First-principles data

formula & symmetry & system & theory & largest shift of a host atom [Å] \\
\hline
Mo2WTaSi8 & Pmmm & neutral oxygen in an interstitial position, 24-atom cell & r²SCAN & 0.162 \\
ZnGePAs & R3m & neutral zinc self-interstitial, 28-atom cell & GGA-PBE & 0.177 \\
SnSi4C5 & Cm & neutral fluorine in an interstitial position, 30-atom cell & GGA-PBEsol & 0.136 \\
Hg3Cd3SSe5 & P3m1 & neutral sulfur self-interstitial, 36-atom cell & r²SCAN & 1.415 \\
SnGe2Si3N8 & Pm & neutral tin self-interstitial, 42-atom cell & GGA-PBE & 2.387 \\
GeSi2N4 & P21/m & neutral N interstitial, 28-atom cell & GGA-PBEsol & 0.156 \\
YInN2 & P4/mmm & neutral Y interstitial, 32-atom cell & GGA-PBE & 2.822 \\
Ti2CO & R-3m & neutral nitrogen in an interstitial position, 28-atom cell & GGA-PBEsol & 1.850 \\
Hf3ZrO8 & Pmm2 & neutral O vacancy (site 5 of 6), 24-atom cell & GGA-PBE & 0.134 \\
3C-SiC & F-43m & neutral C interstitial, 54-atom cell & LDA & 0.646 \\
Pt2Sn2S7Se & P3m1 & neutral tin self-interstitial, 36-atom cell & PBE+D3(BJ) & 0.521 \\
Al7GaAs8 & C2/m & neutral aluminum self-interstitial, 32-atom cell & GGA-PBEsol & 0.473 \\
Mg2Si & Fm-3m & neutral Si interstitial, 24-atom cell & GGA-PBEsol & 0.075 \\
Gd3LaO6 & Pm & neutral oxygen vacancy (site 4 of 6), 30-atom cell & GGA-PBE & 0.084 \\
hcp Ir & - & neutral iridium self-interstitial, 36-atom cell & GGA-PBEsol & 1.103 \\
ZrHf3Ca4S12 & Pm & neutral sulfur vacancy (site 7 of 12), 40-atom cell & GGA-PBEsol & 0.355 \\
ZnSiN2 & R3m & neutral O interstitial, 28-atom cell & GGA-PBEsol & 0.380 \\
Sb4S3Te3 & Cm & neutral hydrogen in an interstitial position, 30-atom cell & PBE+D3(BJ) & 0.360 \\
TiSnSe4 & P-3m1 & neutral Ti interstitial, 24-atom cell & PBE+D3(BJ) & 0.268 \\
GaAl3O6 & R3 & neutral O interstitial, 40-atom cell & GGA-PBEsol & 0.773 \\
Ga3PO7 & R3m & neutral oxygen self-interstitial, 33-atom cell & r²SCAN & 0.659 \\
GeSi5N8 & Pm & neutral germanium self-interstitial, 28-atom cell & GGA-PBEsol & 0.221 \\
In4GaAs5 & Cm & neutral O interstitial, 30-atom cell & GGA-PBE & 0.518 \\
wurtzite GaN & P63mc & neutral hydrogen in an interstitial position, 36-atom cell & GGA-PBEsol & 0.465 \\
dhcp Al & - & neutral aluminum self-interstitial, 36-atom cell & r²SCAN & 1.130 \\
Ga3InN4 & P63mc & neutral nitrogen self-interstitial, 48-atom cell & r²SCAN & 0.750 \\
SrLaFe2O6 & R32 & neutral B interstitial, 40-atom cell & GGA-PBEsol & 0.684 \\
AgLiNa6S4 & P-1 & neutral sulfur vacancy (next to 1 Li), 24-atom cell & GGA-PBEsol & 0.141 \\
GaIn4P3As2 & Cm & neutral phosphorus self-interstitial, 30-atom cell & GGA-PBEsol & 0.927 \\
Hf2S2SeTe & Pm & neutral fluorine in an interstitial position, 24-atom cell & rev-vdW-DF2 & 0.490 \\
HfGeSi4N8 & I-4 & neutral oxygen in an interstitial position, 28-atom cell & GGA-PBEsol & 0.499 \\
TaRuN & P4/nmm & neutral Ru vacancy, 24-atom cell & GGA-PBE & 0.076 \\